First-principles data

formula, space group, case, functional, CBM depth below vacuum [eV]
monoclinic VHfO4(001) slab, "P2_1/c, #14", 4.9 Å slab, r2SCAN, 5.02
monoclinic GaSc5N6(010) slab, "C2/m, #12", 14.1 Å slab, HSE06, 2.26